- InScO3 (space group C2/m), (100) surface, 5.7 Å film: DFT (PBEsol) E$_{vac}$ − E$_{VBM}$ 6.15 eV
- Sb4SeTe5, sheet: DFT (PBE) calculated largest energy gap near the Fermi level 0.549 eV, calculated HOMO-LUMO energy gap ΔE$_{HL}$ 0.549 eV
- YNb$_5$VSn$_6$ (space group Cmm2): SCAN (remark: doubtful: it includes the strain energy of another functional's geometry) ΔH$_{mix}$ relative to YNb$_6$Sn$_6$ (P6/mmm) and YV$_6$Sn$_6$ (P6/mmm) 8.055 meV per atom
- KRbSn$_2$O$_3$ (space group R$\bar{3}$m), neutral point defect $\mathrm{V_{Rb}}$, 28 atoms per supercell, pure elements as reference: PET-OMat-S (machine-learned potential) defect formation energy 2.04 eV
- WSeTe (space group R3m), sheet, 2 layers: PBE+D3(BJ) calculated band gap 0.76 eV
- rock-salt lutetium monobismuthide (space group Fm$\bar{3}$m): vdW-DF-cx V/N 29.1 Å^3/atom
- rock-salt yttrium monoarsenide, (001)-oriented surface, 23.0 Å thick film: WC average DOS within approximately ±0.2 eV of the Fermi level 0.105 states/eV per atom
- Sn$_6$Ge$_3$Si$_5$ (space group P1), neutral point defect $\mathrm{V_{Si}}$ (next to 1 Ge and 3 Si), simulation box of 28 atoms: DFT-LDA average DOS within approximately ±0.4 eV of the Fermi level 0.248 states/eV per atom
- Sb$_2$Te$_3$ (antimony tritelluride) (space group R$\bar{3}$m), 2D form, 1-layer-thick film: r2SCAN+D3(BJ) E$_{vac}$ − E$_{CBM}$ 4.09 eV
- In$_2$SbAs (space group P$\bar{4}$m2), (100)-oriented surface, 20.4 Å thick film: PBEsol0 E$_{vac}$ − E$_{VBM}$ 5.26 eV
- RhCu$_2$Ag (space group P2/m): PET-OMat-S (machine-learned potential) E$_{form}$ 0.16 eV atom⁻¹
- PdNiSi2 (space group Pmn21): MACE-MPA-0 (machine-learned potential) wavenumber of the lowest-lying optical phonon at the Brillouin zone centre (negative if imaginary) 99.15 1/cm
- AgSn$_2$ (space group I4/mmm), (110)-oriented surface, 6.8 Å thick film: DFT (PBE) γ$_{surf}$ 0.46 J m-2
- gray arsenic (space group R$\bar{3}$m), (11$\bar{2}$0)-oriented surface, 13.3 Å thick film: DFT (PBEsol) E$_{vac}$ − E$_F$ 4.83 eV [experiment: As (R-3m): work function 4.8 eV]
- Ga$_3$AlP$_2$As$_2$ (space group R3m), (11$\bar{2}$0)-oriented surface, 5.9 Å thick film: DFT (PBEsol) γ$_{surf}$ 0.84 J m-2
- Se$_5$S$_4$ (space group P1): r2SCAN+rVV10 (remark: doubtful: it includes the strain energy of another functional's geometry) enthalpy of mixing ΔH$_{mix}$ with respect to pure P3121 selenium and P3121 sulfur 35.96 meV per atom